Compound	Space group	System	experiment	Method	Remark	Surface energy [J/m2]
rock-salt PbTe	Fm-3m	(1 1 0) facet, film thickness 11.5 Å	-	vdW-DF2	doubtful: it includes the strain energy of another functional's geometry	0.35
rutile-type ZrO2	-	(0 0 1) facet, film thickness 6.5 Å	ZrO2 (monoclinic, P21/c): mean surface energy = 3.4 J/m² (surface enthalpy, anhydrous surface, averaged over facets, calorimetry on nanoparticles)	GGA-PBE	doubtful: it includes the strain energy of another functional's geometry	1.34
Ti2SiTe6	C2/m	(010) surface, 5.4 Å film	-	PET-OMat-S (machine-learned potential)	-	0.42
LaIrP	I41md	(1 1 0) facet, film thickness 7.3 Å	-	optB88-vdW	doubtful: it includes the strain energy of another functional's geometry	1.30